Simulation summary

Calculations on TiWRe2 (space group Fm-3m) with r2SCAN+rVV10 yield a calculated density of 16.70 g/cm^3, a signed distance to the hull of all other phases (positive above) of -71 meV/atom, a cohesive energy (E_coh) of 7.72 eV/atom and a density of states at the Fermi level of 0.28 per eV per atom.

Calculations on La3Co2Al3 (space group Cmcm) with DFT-r2SCAN yield a calculated density of 5.80 g/cm^3, a signed distance to the hull of all other phases (positive above) of 118 meV/atom, a cohesive energy (E_coh) of 4.28 eV/atom and a density of states at the Fermi level of 0.55 per eV per atom.

Calculations on TiNi27Si26 (space group Pm-3m) with DFT-r2SCAN yield a calculated density of 6.58 g/cm^3, a signed distance to the hull of all other phases (positive above) of 236 meV/atom, a cohesive energy (E_coh) of 4.93 eV/atom and a density of states at the Fermi level of 0.23 per eV per atom.

In the lab, AlN (P63mc) shows a density of 3.2 g/cm³ (theoretical density) and a cohesive energy of 5.76 eV per atom (heats of formation). Calculations on 3C-aluminum nitride with DFT-r2SCAN yield a calculated density of 3.26 g/cm^3, a signed distance to the hull of all other phases (positive above) of 24 meV/atom and a cohesive energy (E_coh) of 5.80 eV/atom.

Calculations on calcium copper oxychloride (space group I4/mmm) with r2SCAN+rVV10 yield a calculated density of 3.72 g/cm^3, a signed distance to the hull of all other phases (positive above) of -3 meV/atom and a cohesive energy (E_coh) of 4.82 eV/atom.

With DFT-r2SCAN, we obtain for MnAl2Si (space group P21/c) a calculated density of 3.84 g/cm^3 and a cohesive energy (E_coh) of 3.93 eV/atom.

Calculations on Ba3Zn2Sb4 (space group C2/m) with DFT-r2SCAN yield a calculated density of 5.63 g/cm^3, a signed distance to the hull of all other phases (positive above) of 10 meV/atom, a cohesive energy (E_coh) of 3.07 eV/atom and a density of states at the Fermi level of 0.10 per eV per atom.

With DFT-r2SCAN, we obtain for Ba2Pt3 (space group Cmce) a calculated density of 11.31 g/cm^3, a signed distance to the hull of all other phases (positive above) of -28 meV/atom, a cohesive energy (E_coh) of 5.13 eV/atom and a density of states at the Fermi level of 0.26 per eV per atom.

With DFT-r2SCAN, we obtain for Mg2Au5Ga (space group Pbam) a calculated density of 13.40 g/cm^3, a signed distance to the hull of all other phases (positive above) of 32 meV/atom, a cohesive energy (E_coh) of 3.29 eV/atom and a density of states at the Fermi level of 0.25 per eV per atom.

Calculations on Mg2Pd8Sb (space group C2/m) with DFT-r2SCAN yield a calculated density of 9.85 g/cm^3, a signed distance to the hull of all other phases (positive above) of 25 meV/atom, a cohesive energy (E_coh) of 3.99 eV/atom and a density of states at the Fermi level of 0.36 per eV per atom.

With r2SCAN+rVV10, we obtain for KGeON (space group Pca21) a calculated density of 3.93 g/cm^3, a signed distance to the hull of all other phases (positive above) of -66 meV/atom and a cohesive energy (E_coh) of 4.38 eV/atom.

Calculations on KMnPO4·H2O (space group Pmn21) with r2SCAN+U+rVV10 yield a calculated density of 3.05 g/cm^3 and a signed distance to the hull of all other phases (positive above) of -15 meV/atom.